AlH2(N(CH3)2)* → AlH2* + N(CH3)2* on the Al-terminated Ni2Al3(10-11) surface | RPBE//rev-vdW-DF2 (remark: this method puts whole depositions too far uphill) | energy change of the surface reaction, each species adsorbed on its own: 0.02 eV
reaction AlCpCl* → Al(Cp)* + Cl* on Al/Ru-terminated RuAl(110) | optB88-vdW//rev-vdW-DF2 (remark: this method puts whole depositions too far uphill; an adsorbate's ring lies on the surface, and has nearly left its metal) | energy change of the surface reaction, each species adsorbed on its own: 0.44 eV
amorphous-phase In2O3, reaction In-O + H2S → In-SH + H-O of one molecule with one In-O bond, lowest-lying among such bonds considered | PBE0-D3(BJ) on r2SCAN+rVV10 geometries (remark: the same calculation in r2SCAN+rVV10 missed its lab check on reaction energies; a learned potential made the glass; the search is unsure in glasses with a metal; includes a lasting rearrangement of the glass) | reaction energy relative to the gas-phase molecule and the pristine glass (negative = exothermic): 0.58 eV
bare Ge(100)-p(2×2), buckled-dimer reconstruction, reaction AlMe3 → AlMe2* + Me* (dissociative adsorption), slab model with a 1.28 nm² lateral cell | r2SCAN+rVV10 (remark: not checked against measurements) | E_rxn (product vs. separated reactants): -1.83 eV | reaction energy ΔE, separated reactants → product, at the most favorable site found: -2.02 eV
CH3CH* + O* → CH3C* + OH* step on the (100) surface of Ir | r2SCAN+rVV10//rev-vdW-DF2 (remark: not checked against measurements) | energy change of the surface reaction, each species adsorbed on its own: -0.96 eV
amorphous SiO2 with a surface OH density of 4.1 nm⁻², reaction O-H* + O-PO(OMe)2* → (O)2PO(OMe)* + MeOH (later ligand exchange; following O-H* + PO(OMe)3 → O-PO(OMe)2* + MeOH; the grafted P is bonded to one O of the surface), simulation box cross-sectional area: 1.45 nm2 | rev-vdW-DF2//r2SCAN+rVV10 (remark: not checked against measurements; one patch of a glass that a learned potential made) | energy of reaction including desorption of the gaseous product: 0.84 eV | energy of reaction to the separated products at the best site found: 0.71 eV | ΔEr to the adsorbed state, before desorption: 0.52 eV | energy of desorption of the volatile reaction product: 0.33 eV
reaction Si2H6* + F* → SiH3SiH2* + HF* on Mo/Si-terminated tetragonal MoSi2(110) | rev-vdW-DF2 (remark: not checked against measurements; an adsorbate has partly split) | energy change of the surface reaction, each species adsorbed on its own: 0.63 eV
Al(CH3CH(CH2)CH3)2(ads) → Al(CH3CH(CH2)CH3)(ads) + CH3CH(CH2)CH3(ads) on NiAl(100), Al termination | r2SCAN+rVV10//rev-vdW-DF2 (remark: this method puts whole depositions too far uphill) | energy change of the surface reaction, each species adsorbed on its own: -0.83 eV
the reaction SiH4* → SiH3* + H* on Si-terminated NiSi2(111) precovered with 1.7 PF3 per nm², 1.15 nm² cell | r2SCAN+rVV10//rev-vdW-DF2 (remark: not checked against measurements; an adsorbed state may be short-lived) | energy change of the surface reaction, each species adsorbed on its own: -1.01 eV
reaction Al(N(CH3)2)2Cl* → Al(N(CH3)2)Cl* + N(CH3)2* on Al-terminated D023-ZrAl3(110) | r2SCAN+rVV10//rev-vdW-DF2 (remark: this method puts whole depositions too far uphill) | energy change of the surface reaction, each species adsorbed on its own: -0.29 eV
Si(111) with every top Si atom bearing a single Cl, etch step H(g) → H (on the site's own Si), with the surface's Si-Si (the named bond) parted (the first reaction of H• near the Si-Si back bond of (*Si)2SiCl2; once the site has reacted with 1 Cl2), periodic surface cell, 1.15 nm² in area | RPBE//r2SCAN+rVV10 (remark: not checked against measurements; an adsorbed atom starts beneath the surface; includes the strain of a crowded layer) | product energy with respect to the separated reactants: -2.30 eV
CH3C(O)CC(CH3)O loss from surface-bound Co(CH3C(O)CC(CH3)O), with both fragments remaining adsorbed, on Co/Si-terminated CoSi2(110) | optB88-vdW//rev-vdW-DF2 (remark: this method puts whole depositions too far uphill; the surface itself rearranges) | energy change of the surface reaction, each species adsorbed on its own: -0.57 eV
the reaction Al(acac)(CH3)2* → Al(CH3)2* + acac* on Al/Cu-terminated θ-CuAl2(101), acac: acetylacetonate | rev-vdW-DF2 (remark: this method puts whole depositions too far uphill) | energy change of the surface reaction, each species adsorbed on its own: 0.41 eV
reaction AlH(dmap)* → AlH* + dmap* on Al/Cu-terminated η2-CuAl(001) (axes b < c < a), dmap: 1-dimethylamino-2-propoxide | rev-vdW-DF2 (remark: this method puts whole depositions too far uphill) | energy change of the surface reaction, each species adsorbed on its own: 0.38 eV
decomposition of SiI2OCH(CH3)2* into SiIOCH(CH3)2* and I* over Si/Ti-terminated TiSi2(131) in the C54 phase (lattice constants ordered a < b < c) | rev-vdW-DF2 (remark: not checked against measurements) | energy change of the surface reaction, each species adsorbed on its own: -1.10 eV
uncovered monoclinic HfO2 (001), etch step *HfCl2 + HCl(g) → *HfCl2-Cl + H (on 1 O), where Cl is shared with Hf (HCl splitting its H-Cl bond; once the site has reacted with 2 HCl), periodic surface cell, 1.06 nm² in area | HSE06-D3(BJ)//r2SCAN+rVV10 (remark: not checked against measurements; the surface is metastable, as it has a lower form) | product energy with respect to the separated reactants: -1.09 eV
the reaction Ru(CH2C(CH)CH2)(CO)3* → Ru(CO)3* + CH2C(CH)CH2* on Ru(0001) precovered with 12.6 O per nm², 1.59 nm² cell | RPBE//rev-vdW-DF2 (remark: this method puts whole depositions too far uphill) | energy change of the surface reaction, each species adsorbed on its own: -0.96 eV
hydroxylated hexagonal La2O3(0001), with 10.0 OH per nm², reaction O-H* + O-ZrCl3* → (O)2ZrCl2* + HCl (later ligand exchange; following O-H* + ZrCl4 → O-ZrCl3* + HCl; the grafted Zr is bonded to one O and two OH of the surface), 1.20 nm² cell | RPBE//r2SCAN+rVV10 (remark: not checked against measurements; may be largely strain; other bonds change too) | overall reaction energy, products separated: 1.61 eV | energy of reaction to the adsorbed products (desorption not included): 1.25 eV | desorption energy of the volatile product: 0.36 eV
adsorbed Hf(CH3) reacting with adsorbed H to give adsorbed Hf and adsorbed CH4 on Si-terminated HfSi(210) (axes b < c < a) | RPBE//rev-vdW-DF2 (remark: this method puts whole depositions too far uphill) | energy change of the surface reaction, each species adsorbed on its own: 0.30 eV
CHCHCHCCHCH* + O* → CHCHCCHCHC* + OH* step on the (100) surface of Rh | optB88-vdW//rev-vdW-DF2 (remark: not checked against measurements) | energy change of the surface reaction, each species adsorbed on its own: -0.11 eV
Rh(CH2CHCH2)(CH2CHCH)* → Rh(CH2CHCH2)* + CH2CHCH* on the Al/Rh-terminated RhAl(110) surface with 11.9 preadsorbed Al atoms/nm², slab area 1.01 × 10⁻¹⁴ cm² per cell | r2SCAN+rVV10//rev-vdW-DF2 (remark: this method puts whole depositions too far uphill) | energy change of the surface reaction, each species adsorbed on its own: -1.50 eV
hydrogen-terminated GaN(000-1) surface, reaction GaCl3(g) + H* → GaCl2* + HCl(g) (exchange with a surface group; the molecule's Cl atom bonds to the surface group's H atom, and the rest of the molecule stays on the surface) at a surface N atom, fractional H surface coverage 0.75, slab supercell with 1.05 nm² surface area per side | ωB97M-V//r2SCAN+rVV10 (remark: not checked against measurements) | reaction energy from separated reactants to separated products: -0.26 eV
H-capped GaP(001)-2×2, reaction Ga(CH3)3(g) + H* → Ga(CH3)2* + CH4(g) (exchange with a surface group; the molecule's C atom bonds to the surface group's H atom, and the rest of the molecule stays on the surface) at a surface P atom, 1 H/dimer, cell area 1.18 nm² | RPBE//r2SCAN+rVV10 (remark: not checked against measurements) | reaction energy from separated reactants to separated products: -0.60 eV | E(separated products, best site found) − E(separated reactants): -0.78 eV | E(adsorbed products) − E(separated reactants), before desorption: -0.44 eV | desorption energy of the volatile product: -0.16 eV
bare Ta(110), reaction SiH2Cl2 → SiH2Cl* + Cl* (dissociative adsorption), 1.23 nm² cell | RPBE//r2SCAN+rVV10 (remark: not checked against measurements; other bonds change too) | E_rxn (product vs. separated reactants): -4.43 eV